Calculated properties

Formula  Space group  Case  Method  Result
PtGe<sub>2</sub>Se<sub>3</sub>  Immm, orthorhombic  -  SevenNet-l3i5 (machine-learned potential)  softest optical mode frequency at q = 0 (negative if unstable) -100.0 cm⁻¹
Ga<sub>3</sub>Al<sub>3</sub>N<sub>5</sub>As  Cm, monoclinic  +1% (010) biaxial strain  DFT (PBE)  calculated band gap 0.00 eV
NaLaZr<sub>2</sub>O<sub>6</sub>  Imm2, orthorhombic  -  SevenNet-0 (machine-learned potential)  atomic volume 13.9 Å^3/atom
LuAgS<sub>2</sub>  I4<sub>1</sub>/amd, tetragonal  -1.6% (100) biaxial strain  DFT (r2SCAN)  effective mass of electrons 0.29 m0